Simulation summary

1. thermal ALD of Mo on Mo(110) from MoCl4, then Al(CH3)3, doses: 10 Pa for 2 s then 100 Pa for 10 s, with 5 s purges: a mean-field microkinetic model on RPBE//rev-vdW-DF2 (worse than guessing on published processes) (remark: this model missed its lab check; saturation is unsure, as dense layers rebuild the surface; no growth of Mo, with solid C favoured; that may be false, as this functional puts deposition too far uphill) net Mo growth per cycle (100 °C) 0.00 atoms/nm², net Mo growth per cycle (200 °C) 0.00 atoms/nm², net Mo growth per cycle (300 °C) 0.00 atoms/nm², net Mo growth per cycle (400 °C) 0.00 atoms/nm²